Relaxed structures from a DFT study of the reaction O-SbI2* + H2O → O-SbI(OH)* + HI (co-reactant's ligand exchange; following O-H* + SbI3 → O-SbI2* + HI; the grafted Sb is bonded to one O of the surface) on α-cristobalite SiO2(101) with 4.9 single silanols per nm²

They can include metastable forms and reference structures, such as a clean host or a free molecule. Learned potentials proposed many of the starting structures, and made any amorphous part.

A slab (H15I2O64SbSi32), relaxed in r2SCAN+rVV10 with the first 40 atoms held:
114
Lattice="12.8567 0 0 -2.0524 12.6918 0 0 0 25" pbc="T T F"
H 7.08 2.814 6
H 3.353 5.987 6
H -0.375 9.16 6
H 8.755 12.333 6
H 1.73 0.184 6.474
H 10.859 3.357 6.474
H 7.132 6.53 6.474
H 3.405 9.703 6.474
O 5.86 1.102 7.332
O 2.133 4.275 7.332
O 11.262 7.448 7.332
O 7.535 10.621 7.332
Si 6.589 2.542 7.355
Si 2.862 5.715 7.355
Si -0.866 8.888 7.355
Si 8.264 12.061 7.355
Si 2.254 0.295 7.843
O 9.267 0.518 7.774
Si 11.383 3.467 7.843
O 5.539 3.691 7.774
Si 7.656 6.64 7.843
O 1.812 6.864 7.774
Si 3.929 9.813 7.843
O 10.941 10.037 7.774
O 0 2.816 7.898
O 9.129 5.989 7.898
O 5.402 9.162 7.898
O 1.675 12.335 7.898
Si 5.232 0.017 8.345
O 2.383 1.84 8.29
Si 1.505 3.19 8.345
O 11.512 5.013 8.29
Si 10.634 6.363 8.345
O 7.785 8.186 8.29
Si 6.907 9.536 8.345
O 4.058 11.358 8.29
O 7.806 2.577 8.414
O 4.078 5.75 8.414
O 0.351 8.923 8.414
O 9.481 12.096 8.414
Si 10.774 11.236 8.849
Si 9.104 1.719 8.851
O 10.409 2.672 8.865
Si 5.38 4.894 8.851
O 6.682 5.849 8.863
Si 1.651 8.066 8.857
O 2.953 9.02 8.862
O -0.776 12.189 8.867
O 5.256 0.656 9.829
O 1.522 3.792 9.843
O 10.669 7.005 9.822
O 6.939 10.182 9.82
O 8.898 1.147 10.348
O 10.526 10.657 10.335
O 5.201 4.328 10.353
O 1.47 7.508 10.364
O 9.279 5.28 11.221
O 5.501 8.483 11.206
O 1.747 11.67 11.203
Si 4.589 0.391 11.273
O 0.074 2.15 11.318
Si 0.879 3.557 11.3
Si 10.013 6.724 11.263
Si 6.277 9.904 11.257
O 3.589 1.603 11.642
O -0.124 4.776 11.634
O 8.956 7.894 11.606
O 5.244 11.092 11.61
Si 9.393 1.316 11.879
Si 5.701 4.532 11.88
Si 1.947 7.716 11.902
Si 11.047 10.809 11.858
O -0.332 10.182 11.977
O 10.859 0.672 12.076
O 7.177 3.925 12.106
O 3.423 7.109 12.136
O 9.531 2.872 12.295
O 5.8 6.093 12.281
O 2.051 9.279 12.3
Si 1.178 10.638 12.324
O -1.687 12.364 12.288
O 5.749 0.374 12.406
Si 12.397 1.055 12.385
O 2.047 3.569 12.42
Si 8.726 4.269 12.368
O 11.172 6.769 12.389
Si 4.972 7.475 12.369
O 7.441 9.916 12.38
Si 8.742 9.028 12.747
O 8.341 0.533 12.829
Si 3.396 2.745 12.778
O 4.667 3.734 12.828
Si -0.362 5.917 12.763
O 0.907 6.911 12.846
O 10.03 10.003 12.826
Si 5.028 12.216 12.753
O 1.246 11.393 13.738
O 8.94 4.981 13.821
O 5.2 8.201 13.812
O -0.221 1.732 13.853
H 9.841 4.944 14.173
O -0.724 5.215 14.189
H 6.1 8.158 14.167
O 8.379 8.314 14.164
O 4.751 11.502 14.193
O 3.248 2.074 14.253
H 8.715 7.422 14.308
H 4.901 10.55 14.262
H -0.274 4.393 14.407
H -0.112 1.129 14.6
H 2.35 1.912 14.568
Sb 2.03 12.008 15.399
I 2.443 9.503 16.423
I -0.506 12.493 16.506

A slab (H15I2O64SbSi32), relaxed in r2SCAN+rVV10 with the first 40 atoms held:
114
Lattice="12.8567 0 0 -2.0524 12.6918 0 0 0 25" pbc="T T F"
H 7.08 2.814 6
H 3.353 5.987 6
H -0.375 9.16 6
H 8.755 12.333 6
H 1.73 0.184 6.474
H 10.859 3.357 6.474
H 7.132 6.53 6.474
H 3.405 9.703 6.474
O 5.86 1.102 7.332
O 2.133 4.275 7.332
O 11.262 7.448 7.332
O 7.535 10.621 7.332
Si 6.589 2.542 7.355
Si 2.862 5.715 7.355
Si -0.866 8.888 7.355
Si 8.264 12.061 7.355
Si 2.254 0.295 7.843
O 9.267 0.518 7.774
Si 11.383 3.467 7.843
O 5.539 3.691 7.774
Si 7.656 6.64 7.843
O 1.812 6.864 7.774
Si 3.929 9.813 7.843
O 10.941 10.037 7.774
O 0 2.816 7.898
O 9.129 5.989 7.898
O 5.402 9.162 7.898
O 1.675 12.335 7.898
Si 5.232 0.017 8.345
O 2.383 1.84 8.29
Si 1.505 3.19 8.345
O 11.512 5.013 8.29
Si 10.634 6.363 8.345
O 7.785 8.186 8.29
Si 6.907 9.536 8.345
O 4.058 11.358 8.29
O 7.806 2.577 8.414
O 4.078 5.75 8.414
O 0.351 8.923 8.414
O 9.481 12.096 8.414
Si 10.775 11.238 8.848
Si 9.109 1.721 8.85
O 10.408 2.678 8.862
Si 5.378 4.892 8.853
O 6.68 5.848 8.863
Si 1.649 8.064 8.853
O 2.952 9.02 8.865
O -0.773 12.186 8.867
O 5.245 0.632 9.841
O 1.535 3.829 9.824
O 10.674 7.013 9.818
O 6.92 10.165 9.829
O 10.525 10.665 10.337
O 8.944 1.154 10.351
O 5.192 4.319 10.352
O 1.452 7.493 10.353
O 0.138 2.112 11.233
O 9.211 5.334 11.197
Si 4.608 0.386 11.303
Si 0.883 3.551 11.267
Si 9.997 6.749 11.251
O 5.461 8.527 11.276
Si 6.265 9.937 11.284
O 1.768 11.657 11.278
O -0.161 4.734 11.611
O 8.975 7.948 11.588
O 5.271 11.16 11.619
O 3.595 1.593 11.659
Si 9.429 1.376 11.881
Si 5.682 4.526 11.883
Si 1.922 7.67 11.891
Si 11.029 10.829 11.862
O -0.358 10.171 12.006
O 10.898 0.757 12.133
O 7.158 3.922 12.113
O 3.4 7.073 12.123
O 9.552 2.943 12.254
O 5.789 6.094 12.26
O 2.018 9.232 12.309
Si 1.158 10.598 12.334
O -1.662 12.379 12.284
O 5.764 0.388 12.431
Si 12.452 1.094 12.38
O 2.045 3.588 12.389
Si 8.702 4.309 12.352
O 11.155 6.746 12.381
Si 4.942 7.461 12.384
O 7.435 9.93 12.396
Si -0.393 5.869 12.746
O 8.367 0.619 12.824
Si 3.37 2.744 12.781
O 4.646 3.735 12.839
O 0.883 6.862 12.832
Si 8.738 9.048 12.756
O 10.015 10.043 12.845
Si 5.076 12.276 12.786
O -0.163 1.785 13.836
O 8.917 5.027 13.801
O 1.31 11.319 13.791
O 5.102 8.11 13.872
H 0.746 1.765 14.169
O 2.995 2.105 14.225
H 9.809 4.963 14.169
O -0.749 5.161 14.168
H 8.688 7.378 14.249
H 5.997 8.171 14.237
O 8.41 8.298 14.159
O 4.973 11.573 14.224
H -0.387 4.283 14.33
H 0.676 11.136 14.488
H 3.611 1.512 14.677
Sb 3.85 10.491 15.387
I 2.798 12.677 16.756
I 5.901 9.877 17.081

A slab (H15I2O64SbSi32), relaxed in r2SCAN+rVV10 with the first 40 atoms held:
114
Lattice="12.8567 0 0 -2.0524 12.6918 0 0 0 25" pbc="T T F"
H 7.08 2.814 6
H 3.353 5.987 6
H -0.375 9.16 6
H 8.755 12.333 6
H 1.73 0.184 6.474
H 10.859 3.357 6.474
H 7.132 6.53 6.474
H 3.405 9.703 6.474
O 5.86 1.102 7.332
O 2.133 4.275 7.332
O 11.262 7.448 7.332
O 7.535 10.621 7.332
Si 6.589 2.542 7.355
Si 2.862 5.715 7.355
Si -0.866 8.888 7.355
Si 8.264 12.061 7.355
Si 2.254 0.295 7.843
O 9.267 0.518 7.774
Si 11.383 3.467 7.843
O 5.539 3.691 7.774
Si 7.656 6.64 7.843
O 1.812 6.864 7.774
Si 3.929 9.813 7.843
O 10.941 10.037 7.774
O 0 2.816 7.898
O 9.129 5.989 7.898
O 5.402 9.162 7.898
O 1.675 12.335 7.898
Si 5.232 0.017 8.345
O 2.383 1.84 8.29
Si 1.505 3.19 8.345
O 11.512 5.013 8.29
Si 10.634 6.363 8.345
O 7.785 8.186 8.29
Si 6.907 9.536 8.345
O 4.058 11.358 8.29
O 7.806 2.577 8.414
O 4.078 5.75 8.414
O 0.351 8.923 8.414
O 9.481 12.096 8.414
Si 10.78 11.239 8.849
Si 9.108 1.721 8.851
O 10.408 2.677 8.863
Si 5.377 4.891 8.855
O 6.679 5.848 8.865
Si 1.645 8.065 8.85
O 2.955 9.013 8.867
O -0.773 12.192 8.864
O 5.258 0.631 9.835
O 1.547 3.839 9.818
O 10.655 7.01 9.821
O 6.935 10.136 9.845
O 1.398 7.507 10.346
O 10.57 10.672 10.344
O 8.935 1.156 10.353
O 5.183 4.319 10.354
O 0.129 2.13 11.203
O 9.196 5.34 11.218
Si 4.622 0.368 11.291
Si 0.887 3.559 11.256
Si 9.993 6.75 11.265
O 5.495 8.506 11.323
Si 6.296 9.915 11.308
O 1.799 11.634 11.285
O 3.588 1.564 11.626
O -0.157 4.74 11.6
O 8.981 7.955 11.625
O 5.301 11.144 11.629
Si 9.435 1.375 11.879
Si 5.662 4.504 11.892
Si 1.901 7.651 11.874
Si 11.088 10.863 11.866
O 3.374 7.002 12.006
O -0.302 10.216 12.037
O 10.907 0.76 12.113
O 7.143 3.909 12.112
O 9.541 2.941 12.26
O 5.752 6.066 12.301
O 2.047 9.196 12.337
O -1.626 12.422 12.266
O 5.794 0.41 12.402
Si 12.458 1.114 12.357
O 2.046 3.576 12.384
Si 8.683 4.305 12.362
O 11.16 6.738 12.382
Si 4.888 7.427 12.361
O 7.454 9.918 12.442
Si 1.228 10.59 12.388
O 8.397 0.593 12.835
Si 3.356 2.701 12.756
O 4.63 3.695 12.839
Si -0.394 5.857 12.75
O 0.885 6.846 12.841
Si 8.801 9.072 12.788
O 10.043 10.104 12.832
Si 5.083 12.276 12.772
O -0.178 1.827 13.808
O 8.869 5.012 13.819
O 4.991 8.12 13.835
O 1.375 11.302 13.843
H 0.721 1.774 14.165
O 2.994 1.996 14.178
H 9.765 5.004 14.181
O -0.742 5.125 14.161
O 8.649 8.384 14.244
O 4.853 11.583 14.207
H -0.442 4.215 14.271
H 8.519 7.43 14.275
H 3.384 1.133 14.355
H 4.355 7.855 14.51
H 1.904 10.862 14.52
Sb 5.819 10.499 15.508
I 3.428 9.577 16.605
I 6.309 12.575 17.219

A slab (H15I2O64SbSi32), relaxed in r2SCAN+rVV10 with the first 40 atoms held:
114
Lattice="12.8567 0 0 -2.0524 12.6918 0 0 0 25" pbc="T T F"
H 7.08 2.814 6
H 3.353 5.987 6
H -0.375 9.16 6
H 8.755 12.333 6
H 1.73 0.184 6.474
H 10.859 3.357 6.474
H 7.132 6.53 6.474
H 3.405 9.703 6.474
O 5.86 1.102 7.332
O 2.133 4.275 7.332
O 11.262 7.448 7.332
O 7.535 10.621 7.332
Si 6.589 2.542 7.355
Si 2.862 5.715 7.355
Si -0.866 8.888 7.355
Si 8.264 12.061 7.355
Si 2.254 0.294 7.843
O 9.266 0.518 7.774
Si 11.383 3.467 7.843
O 5.539 3.691 7.774
Si 7.656 6.64 7.843
O 1.812 6.864 7.774
Si 3.929 9.813 7.843
O 10.942 10.037 7.774
O 0 2.816 7.898
O 9.129 5.989 7.898
O 5.402 9.162 7.898
O 1.675 12.335 7.898
Si 5.232 0.017 8.345
O 2.383 1.84 8.29
Si 1.505 3.19 8.345
O 11.512 5.013 8.29
Si 10.634 6.363 8.345
O 7.785 8.186 8.29
Si 6.907 9.536 8.345
O 4.058 11.358 8.29
O 7.806 2.577 8.414
O 4.078 5.75 8.414
O 0.351 8.923 8.414
O 9.48 12.096 8.414
Si 10.774 11.237 8.848
Si 9.104 1.718 8.851
O 10.408 2.672 8.865
Si 5.38 4.893 8.852
O 6.681 5.848 8.863
Si 1.651 8.066 8.857
O 2.954 9.021 8.862
O -0.777 12.19 8.867
O 5.259 0.661 9.827
O 1.519 3.795 9.842
O 10.664 7.004 9.824
O 6.938 10.186 9.818
O 8.903 1.138 10.345
O 10.528 10.651 10.331
O 5.202 4.327 10.354
O 1.474 7.51 10.365
O 9.276 5.289 11.235
O 5.513 8.482 11.209
O 1.75 11.675 11.196
Si 4.591 0.395 11.27
O 0.068 2.164 11.327
Si 0.879 3.567 11.303
Si 10.012 6.731 11.269
Si 6.28 9.907 11.257
O 3.589 1.607 11.638
O -0.117 4.792 11.64
O 8.961 7.905 11.618
O 5.241 11.09 11.611
Si 9.399 1.311 11.876
Si 5.705 4.528 11.881
Si 1.957 7.723 11.9
Si 11.056 10.812 11.85
O -0.324 10.181 11.971
O 10.865 0.667 12.08
O 7.179 3.918 12.105
O 3.431 7.113 12.135
O 9.538 2.869 12.279
O 5.804 6.088 12.281
O 2.063 9.287 12.293
Si 1.184 10.642 12.318
O -1.673 12.37 12.265
O 5.75 0.379 12.403
Si 12.403 1.055 12.385
O 2.052 3.577 12.419
Si 8.729 4.263 12.372
O 11.175 6.779 12.392
Si 4.981 7.473 12.37
O 7.445 9.931 12.378
Si 8.747 9.047 12.749
O 8.345 0.532 12.825
Si 3.396 2.746 12.776
O 4.671 3.73 12.832
Si -0.356 5.933 12.766
O 0.915 6.926 12.849
O 10.039 10.017 12.827
Si 5.029 12.218 12.751
O 1.251 11.4 13.73
O 8.942 4.948 13.835
O 5.21 8.196 13.813
O -0.205 1.713 13.858
O 3.237 2.072 14.25
H 9.842 4.909 14.186
O -0.718 5.245 14.197
H 6.109 8.154 14.168
O 8.373 8.356 14.175
O 4.749 11.51 14.194
H 4.902 10.559 14.268
H 8.779 7.509 14.384
H 2.334 1.902 14.544
H -0.207 4.479 14.472
H -0.107 1.099 14.599
Sb 2.028 12.003 15.399
I 2.456 9.491 16.403
I -0.512 12.459 16.506

A slab (H17I2O65SbSi32), relaxed in r2SCAN+rVV10 with the first 40 atoms held:
117
Lattice="12.8567 0 0 -2.0524 12.6918 0 0 0 25" pbc="T T F"
H 7.08 2.814 6
H 3.353 5.987 6
H -0.375 9.16 6
H 8.755 12.333 6
H 1.73 0.184 6.474
H 10.859 3.357 6.474
H 7.132 6.53 6.474
H 3.405 9.703 6.474
O 5.86 1.102 7.332
O 2.133 4.275 7.332
O 11.262 7.448 7.332
O 7.535 10.621 7.332
Si 6.589 2.542 7.355
Si 2.862 5.715 7.355
Si -0.866 8.888 7.355
Si 8.264 12.061 7.355
Si 2.254 0.294 7.843
O 9.266 0.518 7.774
Si 11.383 3.467 7.843
O 5.539 3.691 7.774
Si 7.656 6.64 7.843
O 1.812 6.864 7.774
Si 3.929 9.813 7.843
O 10.942 10.037 7.774
O 0 2.816 7.898
O 9.129 5.989 7.898
O 5.402 9.162 7.898
O 1.675 12.335 7.898
Si 5.232 0.017 8.345
O 2.383 1.84 8.29
Si 1.505 3.19 8.345
O 11.512 5.013 8.29
Si 10.634 6.363 8.345
O 7.785 8.186 8.29
Si 6.907 9.536 8.345
O 4.058 11.358 8.29
O 7.806 2.577 8.414
O 4.078 5.75 8.414
O 0.351 8.923 8.414
O 9.48 12.096 8.414
Si 5.373 4.892 8.846
Si 10.776 11.238 8.849
Si 9.103 1.718 8.854
O 10.408 2.674 8.866
O 6.683 5.84 8.867
Si 1.654 8.067 8.854
O 2.954 9.023 8.863
O -0.776 12.192 8.866
O 5.278 0.669 9.821
O 1.53 3.805 9.839
O 10.648 6.956 9.848
O 6.959 10.186 9.819
O 8.909 1.136 10.348
O 5.117 4.316 10.328
O 10.547 10.662 10.338
O 1.497 7.508 10.364
O 5.632 8.415 11.204
O 1.805 11.641 11.159
Si 4.63 0.368 11.264
O 0.102 2.154 11.306
Si 0.924 3.547 11.306
Si 10.069 6.723 11.336
Si 6.339 9.869 11.267
O 9.348 5.285 11.432
O 5.257 11.01 11.638
O 3.607 1.55 11.661
O -0.075 4.759 11.688
O 9.04 7.911 11.692
O 7.187 3.791 11.847
Si 5.722 4.454 11.821
Si -1.751 10.826 11.847
Si 9.417 1.285 11.878
Si 2.038 7.718 11.88
O -0.277 10.182 11.947
O 10.896 0.653 12.045
O 3.513 7.104 12.082
O 9.533 2.829 12.331
O 5.864 6.003 12.259
Si 5.072 7.405 12.35
O 2.123 9.278 12.287
Si 1.236 10.627 12.292
O -1.622 12.384 12.267
O 5.794 0.339 12.391
Si 12.426 1.053 12.365
O 2.104 3.544 12.411
Si 8.651 4.188 12.409
O 11.29 6.807 12.403
O 7.503 9.925 12.385
O 8.389 0.459 12.819
Si 3.438 2.705 12.785
O 4.732 3.662 12.824
Si -0.253 5.943 12.77
Si 8.814 9.075 12.803
O 10.105 10.05 12.847
Si 5.06 12.166 12.752
O 1.024 6.915 12.851
O 1.303 11.405 13.696
O -0.217 1.739 13.836
O 5.29 8.108 13.804
O 8.472 4.705 13.917
H 6.183 8.055 14.173
O 4.756 11.481 14.205
O 3.276 2.053 14.269
H -0.406 4.346 14.343
O -0.52 5.299 14.256
O 8.466 8.446 14.253
H 4.934 10.536 14.296
H 9.077 5.292 14.402
H -0.115 1.136 14.583
H 2.375 1.887 14.568
H 9.098 7.82 14.649
H 10.964 6.096 15.066
O 10.082 6.427 15.335
Sb 2.068 11.975 15.378
H 10.047 6.356 16.293
I 2.466 9.44 16.35
I -0.487 12.425 16.471

A slab (H17I2O65SbSi32), relaxed in r2SCAN+rVV10 with the first 40 atoms held:
117
Lattice="12.8567 0 0 -2.0524 12.6918 0 0 0 25" pbc="T T F"
H 7.08 2.814 6
H 3.353 5.987 6
H -0.375 9.16 6
H 8.755 12.333 6
H 1.73 0.184 6.474
H 10.859 3.357 6.474
H 7.132 6.53 6.474
H 3.405 9.703 6.474
O 5.86 1.102 7.332
O 2.133 4.275 7.332
O 11.262 7.448 7.332
O 7.535 10.621 7.332
Si 6.589 2.542 7.355
Si 2.862 5.715 7.355
Si -0.866 8.888 7.355
Si 8.264 12.061 7.355
Si 2.254 0.294 7.843
O 9.266 0.518 7.774
Si 11.383 3.467 7.843
O 5.539 3.691 7.774
Si 7.656 6.64 7.843
O 1.812 6.864 7.774
Si 3.929 9.813 7.843
O 10.942 10.037 7.774
O 0 2.816 7.898
O 9.129 5.989 7.898
O 5.402 9.162 7.898
O 1.675 12.335 7.898
Si 5.232 0.017 8.345
O 2.383 1.84 8.29
Si 1.505 3.19 8.345
O 11.512 5.013 8.29
Si 10.634 6.363 8.345
O 7.785 8.186 8.29
Si 6.907 9.536 8.345
O 4.058 11.358 8.29
O 7.806 2.577 8.414
O 4.078 5.75 8.414
O 0.351 8.923 8.414
O 9.48 12.096 8.414
Si 5.376 4.893 8.846
Si 10.774 11.237 8.85
Si 9.104 1.718 8.851
O 10.408 2.673 8.867
O 6.683 5.843 8.866
Si 1.654 8.067 8.856
O 2.954 9.024 8.862
O -0.776 12.19 8.866
O 5.274 0.665 9.824
O 1.526 3.798 9.842
O 10.646 6.983 9.836
O 6.948 10.195 9.812
O 8.899 1.135 10.344
O 5.155 4.317 10.337
O 10.533 10.658 10.337
O 1.503 7.506 10.366
O 5.6 8.436 11.202
O 1.783 11.652 11.167
Si 4.617 0.374 11.266
O 0.091 2.149 11.309
Si 0.905 3.549 11.306
O 9.328 5.289 11.339
Si 10.054 6.739 11.317
Si 6.321 9.884 11.257
O 5.244 11.034 11.62
O 3.606 1.57 11.654
O -0.094 4.76 11.677
O 9.01 7.909 11.687
Si 5.71 4.484 11.845
Si 9.407 1.281 11.873
Si 2.015 7.719 11.893
O -0.298 10.177 11.945
Si 11.081 10.814 11.851
O 10.883 0.65 12.048
O 7.181 3.831 11.972
O 3.495 7.121 12.123
O 9.525 2.83 12.317
O 5.845 6.033 12.273
O 2.099 9.283 12.29
Si 1.211 10.63 12.292
O -1.642 12.373 12.27
O 5.776 0.347 12.399
Si 12.415 1.047 12.368
O 2.083 3.547 12.415
Si 8.698 4.217 12.368
O 11.264 6.798 12.389
Si 5.055 7.439 12.366
O 7.49 9.945 12.364
Si 5.045 12.172 12.75
O 8.37 0.476 12.822
Si 3.421 2.716 12.784
O 4.706 3.69 12.83
Si -0.286 5.93 12.78
O 0.99 6.914 12.848
Si 8.779 9.069 12.806
O 10.085 10.031 12.85
O 1.27 11.408 13.697
O -0.229 1.727 13.84
O 8.826 4.911 13.834
O 5.308 8.149 13.81
H 6.221 8.13 14.141
O 8.378 8.458 14.24
O 4.751 11.476 14.197
O 3.271 2.055 14.265
O -0.565 5.289 14.251
H 4.954 10.535 14.287
H -0.421 4.343 14.356
H -0.116 1.122 14.585
H 2.371 1.902 14.578
H 8.404 4.5 14.591
H 9.022 7.882 14.724
H 10.489 6.209 14.983
Sb 2.029 11.946 15.39
O 10.145 6.93 15.53
H 10.929 7.386 15.849
I 2.384 9.395 16.329
I -0.523 12.42 16.471

A slab (H17I2O65SbSi32), relaxed in r2SCAN+rVV10 with the first 40 atoms held:
117
Lattice="12.8567 0 0 -2.0524 12.6918 0 0 0 25" pbc="T T F"
H 7.08 2.814 6
H 3.353 5.987 6
H -0.375 9.16 6
H 8.755 12.333 6
H 1.73 0.184 6.474
H 10.859 3.357 6.474
H 7.132 6.53 6.474
H 3.405 9.703 6.474
O 5.86 1.102 7.332
O 2.133 4.275 7.332
O 11.262 7.448 7.332
O 7.535 10.621 7.332
Si 6.589 2.542 7.355
Si 2.862 5.715 7.355
Si -0.866 8.888 7.355
Si 8.264 12.061 7.355
Si 2.254 0.294 7.843
O 9.266 0.518 7.774
Si 11.383 3.467 7.843
O 5.539 3.691 7.774
Si 7.656 6.64 7.843
O 1.812 6.864 7.774
Si 3.929 9.813 7.843
O 10.942 10.037 7.774
O 0 2.816 7.898
O 9.129 5.989 7.898
O 5.402 9.162 7.898
O 1.675 12.335 7.898
Si 5.232 0.017 8.345
O 2.383 1.84 8.29
Si 1.505 3.19 8.345
O 11.512 5.013 8.29
Si 10.634 6.363 8.345
O 7.785 8.186 8.29
Si 6.907 9.536 8.345
O 4.058 11.358 8.29
O 7.806 2.577 8.414
O 4.078 5.75 8.414
O 0.351 8.923 8.414
O 9.48 12.096 8.414
Si 9.104 1.721 8.844
Si 5.38 4.889 8.845
O 10.409 2.673 8.864
O 6.676 5.852 8.863
Si 1.654 8.068 8.852
O 2.954 9.024 8.865
Si 10.774 11.238 8.852
O -0.773 12.186 8.868
O 5.229 0.624 9.843
O 1.553 3.821 9.829
O 10.686 7.017 9.817
O 6.906 10.175 9.828
O 8.885 1.147 10.332
O 5.21 4.26 10.319
O 10.525 10.675 10.347
O 1.502 7.511 10.367
O 0.165 2.104 11.237
O 9.256 5.317 11.191
Si 4.633 0.395 11.328
Si 0.925 3.534 11.283
Si 10.03 6.735 11.257
O 5.488 8.547 11.316
Si 6.286 9.96 11.301
O 1.796 11.66 11.342
O -0.135 4.707 11.624
O 9 7.923 11.612
O 3.607 1.589 11.694
O 5.292 11.163 11.687
Si 9.447 1.351 11.834
Si 5.736 4.486 11.833
Si 1.962 7.661 11.909
Si 11.052 10.821 11.869
O 10.906 0.674 11.958
O -0.329 10.175 11.967
O 7.211 3.877 12.067
O 5.857 6.069 12.125
O 9.626 2.915 12.205
O 3.452 7.109 12.196
Si 12.425 1.067 12.326
Si 8.752 4.267 12.325
O -1.659 12.368 12.322
O 5.822 0.429 12.412
O 2.08 3.569 12.409
O 11.196 6.733 12.38
Si 5.025 7.418 12.377
O 2.021 9.224 12.378
O 7.486 9.946 12.381
Si 1.158 10.613 12.392
Si -0.358 5.847 12.749
O 8.423 0.635 12.841
Si 3.429 2.754 12.816
O 4.694 3.76 12.818
O 0.935 6.818 12.821
Si 8.767 9.046 12.756
Si 5.112 12.315 12.832
O 10.06 10.012 12.857
O -0.285 1.826 13.762
O 8.954 4.956 13.79
O 5.306 7.924 13.907
H 2.962 9.382 13.909
O 1.245 11.276 13.862
H 9.847 4.894 14.156
O -0.712 5.151 14.179
H 6.237 8.051 14.151
O 8.37 8.312 14.157
O 3.329 2.178 14.319
H -0.33 4.28 14.339
H 8.756 7.444 14.325
O 5.017 11.713 14.316
H -0.171 1.261 14.539
H 4.406 10.972 14.486
H 2.55 1.681 14.589
O 3.353 9.587 14.779
H 4.031 8.895 14.887
I -0.131 8.59 15.792
Sb 1.263 10.934 15.785
I -0.932 12.603 16.369

A slab (H17I2O65SbSi32), relaxed in r2SCAN+rVV10 with the first 40 atoms held:
117
Lattice="12.8567 0 0 -2.0524 12.6918 0 0 0 25" pbc="T T F"
H 7.08 2.814 6
H 3.353 5.987 6
H -0.375 9.16 6
H 8.755 12.333 6
H 1.73 0.184 6.474
H 10.859 3.357 6.474
H 7.132 6.53 6.474
H 3.405 9.703 6.474
O 5.86 1.102 7.332
O 2.133 4.275 7.332
O 11.262 7.448 7.332
O 7.535 10.621 7.332
Si 6.589 2.542 7.355
Si 2.862 5.715 7.355
Si -0.866 8.888 7.355
Si 8.264 12.061 7.355
Si 2.254 0.294 7.843
O 9.266 0.518 7.774
Si 11.383 3.467 7.843
O 5.539 3.691 7.774
Si 7.656 6.64 7.843
O 1.812 6.864 7.774
Si 3.929 9.813 7.843
O 10.942 10.037 7.774
O 0 2.816 7.898
O 9.129 5.989 7.898
O 5.402 9.162 7.898
O 1.675 12.335 7.898
Si 5.232 0.017 8.345
O 2.383 1.84 8.29
Si 1.505 3.19 8.345
O 11.512 5.013 8.29
Si 10.634 6.363 8.345
O 7.785 8.186 8.29
Si 6.907 9.536 8.345
O 4.058 11.358 8.29
O 7.806 2.577 8.414
O 4.078 5.75 8.414
O 0.351 8.923 8.414
O 9.48 12.096 8.414
Si 9.104 1.721 8.843
Si 5.379 4.89 8.848
O 10.409 2.673 8.865
O 6.677 5.851 8.864
Si 1.651 8.066 8.853
O 2.954 9.02 8.865
Si 10.776 11.237 8.853
O -0.774 12.188 8.867
O 5.233 0.616 9.847
O 1.556 3.825 9.826
O 10.68 7.011 9.821
O 6.909 10.183 9.826
O 8.887 1.138 10.327
O 5.209 4.282 10.333
O 10.549 10.668 10.349
O 1.468 7.502 10.357
O 0.188 2.088 11.223
O 9.273 5.3 11.206
Si 4.647 0.372 11.334
Si 0.935 3.524 11.279
Si 10.04 6.721 11.267
O 5.52 8.51 11.273
Si 6.294 9.937 11.294
O 1.827 11.632 11.354
O -0.137 4.681 11.634
O 9.009 7.902 11.64
O 3.619 1.564 11.705
O 5.282 11.116 11.71
Si 9.46 1.329 11.826
Si 5.742 4.481 11.848
O 10.924 0.66 11.939
Si 1.965 7.644 11.89
Si 11.085 10.809 11.869
O -0.299 10.163 11.988
O 7.217 3.867 12.061
O 3.452 7.044 12.085
O 9.628 2.89 12.209
O 5.866 6.058 12.189
Si 12.443 1.053 12.31
Si 8.76 4.245 12.331
Si 4.999 7.403 12.329
O -1.637 12.358 12.319
O 5.843 0.415 12.415
O 2.095 3.558 12.4
O 11.213 6.72 12.384
O 2.057 9.188 12.368
O 7.491 9.929 12.377
Si 1.208 10.566 12.401
O 8.448 0.592 12.83
Si 3.435 2.737 12.814
O 4.708 3.733 12.828
Si -0.343 5.832 12.752
O 0.956 6.79 12.816
Si 8.781 9.045 12.763
Si 5.124 12.289 12.836
O 10.077 10.008 12.85
O -0.27 1.82 13.744
O 8.955 4.916 13.804
O 5.178 7.99 13.854
O 1.286 11.248 13.868
H 6.094 8.137 14.137
H 9.849 4.86 14.167
O -0.692 5.145 14.189
O 8.381 8.351 14.184
O 3.302 2.16 14.319
H -0.306 4.276 14.347
O 5.048 11.724 14.336
H 8.799 7.511 14.398
H 12.646 1.252 14.524
H 2.49 1.701 14.557
H 4.449 11.005 14.596
H 4.017 8.92 14.757
O 3.599 9.601 15.333
I -0.039 8.49 15.772
Sb 1.206 10.915 15.776
H 4.004 9.467 16.196
I -1.098 12.438 16.305
